Simulation summary

A (10-10) film of CoPt (about 9 Å thick, with Pd for the outermost Pt) was studied in GGA-PBEsol, where its D(E) averaged from about 0.2 eV below to about 0.2 eV above E_F equals 1.025 states/eV per atom, its spin polarization around the Fermi energy equals -48.90 % and its largest local spin magnetic moment μ_spin equals 1.978 Bohr magnetons.